Q: What does r2SCAN-L give for MgCd2Nd (Fm-3m)?
A: The E_f is -0.40 eV/atom.

Q: What does HSE06 hybrid DFT give for Nb2Ir3 (Immm)?
A: The E_f is -0.60 eV/atom.

Task: estimate the SevenNet-l3i5 (machine-learned potential) result for PbRhCl6 (R-3m) (remark: doubtful: it relaxed to a cell whose proportions differ from the given one's by over 8%).
Answer: E_f -0.73 eV/atom

Task: estimate the GGA-PBEsol result for Ga₇P₂N₃Sb₂ (R3m).
Answer: E_f -0.02 eV/atom

Q: What does PET-OMat-S (machine-learned potential) give for Ni₅Tl (Cmmm)?
A: The E_f is 0.17 eV/atom.

Task: estimate the GGA-PBEsol result for CaMgC₃ (Pmn2₁).
Answer: E_f 0.04 eV/atom

Task: estimate the r2SCAN+rVV10 result for Na₂CdSnTe₄ (I4̄).
Answer: E_f -0.60 eV/atom

Task: estimate the r2SCAN+D3(BJ) result for Sr₂SnI₆ (C2/m).
Answer: E_f -1.73 eV/atom